Simulation summary

Calculations on the gas-phase dissociative ionization e⁻ + AlH(OiPr) → AlH + OiPr⁺ (rearranged) + 2 e⁻ with B2GP-PLYP-D3(BJ)//ωB97X-D3(BJ) (remark: not checked against measurements) yield a reaction threshold energy from thermochemistry at 0 K of 9.18 eV. With ωB97M-V//ωB97X-D3(BJ), we obtain for the gas-phase dissociative ionization e⁻ + Rh(acac)(CO) → Rh(acac)⁺ + CO + 2 e⁻ (acac: acetylacetonato) (remark: not checked against measurements) a reaction threshold energy from thermochemistry at 0 K of 8.99 eV.